Calculated properties

BLYP predicts that rhombohedral scandium iridium oxide (Sc3IrO) (R-3c, #167) (remark: doubtful: it includes the strain energy of another functional's geometry) has a formation energy per atom of -1.83 eV per atom. RPA@PBEsol gives Rh5Pt3 (I-4m2) (remark: doubtful: it includes the strain energy of another functional's geometry) a formation energy per atom of -0.04 eV per atom. r2SCAN gives Ru2IrO6 (P-3m1) a formation energy per atom of -0.84 eV per atom. MACE-MPA-0 (machine-learned potential) predicts that tetragonal ordered CuS0.75Se0.25 (P-4m2, #115) has a formation energy per atom of -0.19 eV per atom. r2SCAN predicts that WMoO6 (P3m1) (P3m1 order with 33% unlike pairs) has a formation energy per atom of -2.19 eV per atom. PBEsol gives tetragonal DyCuPb intermetallic (P4222, #93) a formation energy per atom of -0.04 eV per atom. PBEsol predicts that orthorhombic Bi4S2SeTe3 (Imm2, #44) has a formation energy per atom of -0.06 eV per atom. MACE-MPA-0 (machine-learned potential) predicts that tetragonal manganese silver tin telluride (Mn2AgSnTe4) (I-42m, #121) has a formation energy per atom of -0.18 eV per atom.